DFT results

cubic TaCo2Al (space group Fm-3m, cubic), Nb substituting for Co, site fraction 1/16 by GGA-PBEsol -> average DOS within approximately ±0.4 eV of the Fermi level 0.630 states/eV per atom, degree of spin polarisation around E_F 4.48 %, net spin magnetization integrated over the cell 11.36 Bohr magnetons, largest atomic spin magnetic moment 0.931 Bohr magnetons
Sc5TeSe5 (space group P-1), neutral Se vacancy (site 1 of 3), 33-atom cell by AM05 -> average DOS within approximately ±0.4 eV of the Fermi level 0.593 states/eV per atom
orthorhombic LaNi2Al5 (space group Immm, orthorhombic), Cu substituting for Ni, site fraction 1/8 by LDA -> average DOS within approximately ±0.4 eV of the Fermi level 0.346 states/eV per atom
rhombohedral Ti3Ni4 (space group R-3, rhombohedral) by r²SCAN -> average DOS within approximately ±0.4 eV of the Fermi level 0.780 states/eV per atom
L12 Fe3Pt (space group Pm-3m), Ru substituting for Pt, 1 in 8 by HSE06 (remark: doubtful: the cells may be in different spin or electronic states, so their differences needn't come from the stated change) -> average DOS within approximately ±0.4 eV of the Fermi level 0.392 states/eV per atom, degree of spin polarisation around E_F -58.83 %, net spin magnetization integrated over the cell 78.75 Bohr magnetons, largest atomic spin magnetic moment 3.305 Bohr magnetons
tetragonal TaNi6Ga (space group P4/mmm, tetragonal), neutral vacant Ta site, supercell size: 32 atoms by GGA-PBEsol -> average DOS within approximately ±0.4 eV of the Fermi level 0.973 states/eV per atom, degree of spin polarisation around E_F -6.93 %, net spin magnetization integrated over the cell 1.19 Bohr magnetons, largest atomic spin magnetic moment 0.074 Bohr magnetons
cubic TiV2Mo (space group F-43m, cubic), Ag substituting for Mo, x_Ag = 25% by r²SCAN -> average DOS within approximately ±0.4 eV of the Fermi level 1.308 states/eV per atom
monoclinic Nb4Pd9Pt3 (space group Cm, monoclinic) by BEEF-vdW -> average DOS within approximately ±0.4 eV of the Fermi level 0.593 states/eV per atom, alloy formation enthalpy from the Pmmn parent compounds NbPt3 and NbPd3 -24.80 meV atom⁻¹
trigonal Ta4CrMo5C4N6 (space group P3m1, trigonal), closely spaced dopants by HSE06 -> average DOS within approximately ±0.4 eV of the Fermi level 0.113 states/eV per atom, degree of spin polarisation around E_F 15.94 %, net spin magnetization integrated over the cell 2.272 Bohr magnetons, largest atomic spin magnetic moment 2.413 Bohr magnetons
hexagonal MgCu6Al (space group P-6m2, hexagonal), Hg substituting for Al, site fraction 1/6 by r²SCAN -> average DOS within approximately ±0.4 eV of the Fermi level 0.286 states/eV per atom
tetragonal Zr2Sn (space group P4/nmm, tetragonal), Bi substituting for Sn, site fraction 1/8 by GGA-PBEsol -> average DOS within approximately ±0.4 eV of the Fermi level 0.768 states/eV per atom
La2Ni4GeSi3 (space group P-4m2) by MVS -> average DOS within approximately ±0.4 eV of the Fermi level 0.619 states/eV per atom
orthorhombic Pd6CuZn2 (space group Fmmm, orthorhombic) by HSE12s -> average DOS within approximately ±0.4 eV of the Fermi level 0.291 states/eV per atom
YPd7 (space group Fm-3m) by GGA-PBEsol (remark: doubtful) -> average DOS within approximately ±0.4 eV of the Fermi level 1.070 states/eV per atom
MgCo2Sn (space group P4/mmm) by r²SCAN -> average DOS within approximately ±0.4 eV of the Fermi level 0.548 states/eV per atom
rhombohedral InBP2 (space group R3m, rhombohedral), S substituting for P (next to 3 B), x_S = 25% by r²SCAN+SOC -> average DOS within approximately ±0.4 eV of the Fermi level 0.214 states/eV per atom
trigonal Nb3V2C2N3 (space group P3m1, trigonal), Mo substituting for Nb (site 1 of 3), site fraction 1/12 by GGA-PBEsol -> average DOS within approximately ±0.4 eV of the Fermi level 0.490 states/eV per atom
orthorhombic Pt2Cu5Ge (space group Pbam, orthorhombic) by r²SCAN+SOC -> average DOS within approximately ±0.4 eV of the Fermi level 0.316 states/eV per atom
trigonal TaNb2MoC2 (space group P3m1, trigonal), Si substituting for C (next to 6 Nb), site fraction 1/8 by r²SCAN+SOC -> average DOS within approximately ±0.4 eV of the Fermi level 0.389 states/eV per atom
LaAg3Al2 (space group P6/mmm), Zn substituting for Al, 1 in 12 by BLYP -> average DOS within approximately ±0.4 eV of the Fermi level 0.587 states/eV per atom
tetragonal Ir3ZnGa2 (space group P4/mmm, tetragonal), Cd substituting for Zn, site fraction 1/4 by HSE06 -> average DOS within approximately ±0.4 eV of the Fermi level 0.160 states/eV per atom
diamond-cubic Ge, substitutional Ag dopant, site fraction 1/32 by GGA-PBEsol -> average DOS within approximately ±0.4 eV of the Fermi level 0.190 states/eV per atom
Ni6InGa (space group P4/mmm), neutral Ga-on-In antisite, 32-atom cell by GGA-PBEsol -> average DOS within approximately ±0.4 eV of the Fermi level 1.065 states/eV per atom, degree of spin polarisation around E_F -27.81 %, largest atomic spin magnetic moment 0.331 Bohr magnetons
NiAs-type IrSn, Ca substituting for Sn, x_Ca = 6.25% by r²SCAN -> average DOS within approximately ±0.4 eV of the Fermi level 0.417 states/eV per atom
monoclinic Y8CoAgAu (space group Cm, monoclinic) by GGA-PBEsol -> average DOS within approximately ±0.4 eV of the Fermi level 0.953 states/eV per atom, alloy formation enthalpy from the C2/m parent compounds Y8CoAg2 and Y8CoAu2 0.639 meV atom⁻¹
Ba2Pd4SnSb3 (space group C222), Pt substituting for Pd (site 2 of 3), 1 in 12 by LDA -> average DOS within approximately ±0.4 eV of the Fermi level 0.531 states/eV per atom
orthorhombic Zr2CoNi2PdGe3 (space group Amm2, orthorhombic) by MGGAC -> average DOS within approximately ±0.4 eV of the Fermi level 0.612 states/eV per atom
trigonal CaCu6Sb4 (space group P3, trigonal) by LDA -> average DOS within approximately ±0.4 eV of the Fermi level 0.373 states/eV per atom
triclinic Pd3Se4 (space group P-1, triclinic), Te substituting for Se (5-fold site), site fraction 1/20 by GGA-PBEsol -> average DOS within approximately ±0.4 eV of the Fermi level 0.486 states/eV per atom
orthorhombic Cu2ZnAl2 (space group Pmmn, orthorhombic) by OFR2 -> average DOS within approximately ±0.4 eV of the Fermi level 0.262 states/eV per atom
cubic Re3As7 (space group Im-3m, cubic), Ge substituting for As (next to 1 As and 3 Re), site fraction 1/28 by HSE06 -> average DOS within approximately ±0.4 eV of the Fermi level 0.336 states/eV per atom
IrCoNi2Al4 (space group R-3m), Ru substituting for Ir, 1 in 4 by GGA-PBEsol -> average DOS within approximately ±0.4 eV of the Fermi level 0.534 states/eV per atom, degree of spin polarisation around E_F -4.67 %, net spin magnetization integrated over the cell 2.645 Bohr magnetons, largest atomic spin magnetic moment 0.504 Bohr magnetons